| Formula | Symmetry | System | Method | Remark | Result |
|---|---|---|---|---|---|
| AuFeF₆ | P1̄ | - | PBEsol+DMFT | - | largest lasting moment of a d shell in the paramagnet 4.756 μB; largest instantaneous moment of a d shell 4.780 μB |
| L12 NbRu₃ | Pm3̄m | - | PBEsol+DMFT | - | largest lasting moment of a d shell in the paramagnet 0.155 μB; largest instantaneous moment of a d shell 1.704 μB; mass enhancement of the quasiparticles 1.208 |
| Pb₂ZrNbO₆ | R3m | - | PBEsol+DMFT | - | largest lasting moment of a d shell in the paramagnet 0.372 μB; largest instantaneous moment of a d shell 1.469 μB |
| Sr₃HfFe₂O₉ | P3̄m1 | neutral iron vacancy, supercell of 45 atoms | PBEsol+DMFT | - | largest lasting moment of a d shell in the paramagnet 3.130 μB; largest instantaneous moment of a d shell 3.367 μB |
| K₃MnH₅ | I4/mcm | neutral hydrogen vacancy (1-fold site), supercell of 36 atoms | PBEsol+DMFT | not the ground state | largest lasting moment of a d shell in the paramagnet 4.738 μB; largest instantaneous moment of a d shell 4.767 μB |
| MAX-phase niobium gallium carbide | - | - | PBEsol+DMFT | - | largest lasting moment of a d shell in the paramagnet 0.098 μB; largest instantaneous moment of a d shell 1.692 μB |
| FePdNi₄(110) surface | C2/m | 6.4 Å slab | PBEsol+DMFT | - | largest lasting moment of a d shell in the paramagnet 2.739 μB; largest instantaneous moment of a d shell 2.891 μB |
| RuIr₃ | P6₃/mmc | substitutional cobalt on the ruthenium site, 1/6 substitution | PBEsol+DMFT | - | largest lasting moment of a d shell in the paramagnet 0.696 μB; largest instantaneous moment of a d shell 1.629 μB |
| Mn8Si | I4/mmm | (110) surface, 5.2 Å film | PBEsol+DMFT | - | largest lasting moment of a d shell in the paramagnet 2.999 μB; largest instantaneous moment of a d shell 3.288 μB |
| TiMnTe₈ | P422 | - | PBEsol+DMFT | - | largest lasting moment of a d shell in the paramagnet 2.483 μB; largest instantaneous moment of a d shell 3.002 μB |
| Fe₅Ga₂Si | I4/mmm | - | PBEsol+DMFT | - | largest lasting moment of a d shell in the paramagnet 2.122 μB; largest instantaneous moment of a d shell 2.464 μB |
| Zr₂CoNi(010) surface | P2₁/m | 8.0 Å slab | PBEsol+DMFT | - | largest lasting moment of a d shell in the paramagnet 0.184 μB; largest instantaneous moment of a d shell 1.439 μB; mass enhancement of the quasiparticles 1.138 |
| iron distannide (FeSn₂) | I4/mcm | substitutional sodium on the iron site, 1/8 substitution | PBEsol+DMFT | not the ground state | largest lasting moment of a d shell in the paramagnet 2.028 μB; largest instantaneous moment of a d shell 2.443 μB |
| CuHgF₅ | C2/m | substitutional cadmium on the mercury site, 1/4 substitution | PBEsol+DMFT | - | largest lasting moment of a d shell in the paramagnet 1.826 μB; largest instantaneous moment of a d shell 1.867 μB |
| CoPt2Ni | P4/mmm | (110) surface, 3.8 Å film | PBEsol+DMFT | - | largest lasting moment of a d shell in the paramagnet 1.901 μB; largest instantaneous moment of a d shell 2.030 μB |
| Mn₂FeNi(100) surface | I4̄m2 | 5.2 Å slab | PBEsol+DMFT | - | largest lasting moment of a d shell in the paramagnet 3.469 μB; largest instantaneous moment of a d shell 3.640 μB |
| wurtz-stannite Cu₂FeSiS₄ | - | - | PBEsol+DMFT | - | largest lasting moment of a d shell in the paramagnet 3.784 μB; largest instantaneous moment of a d shell 3.822 μB |
| MgCo | Fd-3m | neutral Co interstitial, 24-atom cell | PBEsol+DMFT | - | largest lasting moment of a d shell in the paramagnet 0.640 μB; largest instantaneous moment of a d shell 1.513 μB |
| MnFe₂Ni₂ | P4/mmm | substitutional chromium on the iron site (next to 4 Fe, 4 Mn and 4 Ni), doped with 25% chromium | PBEsol+DMFT | - | largest lasting moment of a d shell in the paramagnet 3.247 μB; largest instantaneous moment of a d shell 3.468 μB |
| Mo₂VReTe₈ | Imm2 | neutral rhenium antisite on the molybdenum site, supercell of 24 atoms | PBEsol+DMFT | - | largest lasting moment of a d shell in the paramagnet 0.229 μB; largest instantaneous moment of a d shell 1.942 μB |
| Fe₉Co₂Pt | P4/mmm | substitutional manganese on the cobalt site, 1/4 substitution | PBEsol+DMFT | - | largest lasting moment of a d shell in the paramagnet 2.162 μB; largest instantaneous moment of a d shell 2.700 μB |
| Fe6CoGe | P4/mmm | - | PBEsol+DMFT | - | largest lasting moment of a d shell in the paramagnet 2.204 μB; largest instantaneous moment of a d shell 2.523 μB |
| CrWCN(112̄0) surface | P3m1 | 4.2 Å slab | PBEsol+DMFT | - | largest lasting moment of a d shell in the paramagnet 0.885 μB; largest instantaneous moment of a d shell 2.144 μB; mass enhancement of the quasiparticles 1.592 |
| 2H-BaNiO3 | P63/mmc | - | PBEsol+DMFT | - | largest lasting moment of a d shell in the paramagnet 0.027 μB; largest instantaneous moment of a d shell 1.176 μB |